Ruddlesden-Popper Ba2SnO4 in I4/mmm
functional: r2SCAN meta-GGA
density: 6.59 g/cc
decomposition energy (negative if stable): -31 meV per atom
atomization energy per atom: 5.26 eV/atom
experiment: Ba2SnO4 (I4/mmm): density = 6.4 g/cm³ (nanostructure, experimental, nanocrystalline powder, hydrostatic in toluene)

AgMgGaTe3 in P-4
functional: HSEsol
theoretical E_gap: 1.5 eV

Bi7Cd16GaSb8O48 in R3
functional: r²SCANh
theoretical energy gap including spin-orbit interaction: 2.95 eV
density: 7.83 g/cc

Sb2Se2S in R3m
functional: the study of doping limits (r²SCAN+rVV10, against HSE06's band edges)
p-type doping limit above the VBM: 0.15 eV
n-type pinning energy below the CBM: 0.37 eV